Formula & Space group & Case & Theory & Result \\
\hline
CrFe2Ni5 & I4/mmm & -1% biaxial strain in the (001) plane & SCAN+rVV10 & computed energy gap 0.0 eV \\
Pd$_{2}$CuGe & Fm-3m & - & HSE06 & computed energy gap 0.0 eV \\
KGaGeO$_{4}$ & I-4 & I-4 chemical order, 33% hetero-pairs & r2SCAN & heat of formation -1.9 eV per atom \\
Ir$_{2}$AgCu$_{3}$Al$_{2}$ & R3m & ε$_{biax}$ = +1% in the (0001) plane & mBEEF & DOS within ~0.2 eV of E$_{F}$ 0.416 states/eV per atom \\
HfW$_{2}$Se$_{8}$ & P-3m1 & - & r2SCAN+D3(BJ) & computed energy gap 0.7 eV \\
KZrTe$_{2}$ & R3m & - & LDA & volume 29 Å^3/atom \\
MgMo5Se8 & F-43m & on the lattice of MgCr5Se8 & PBEsol & mean distance to the closest neighbouring atom 2.427 angstrom; first-shell ⟨d⟩ at the Mo site 2.540 angstrom \\
MoSnSSe$_{3}$ & Cm & - & r2SCAN+rVV10 & heat of formation -0.4 eV per atom \\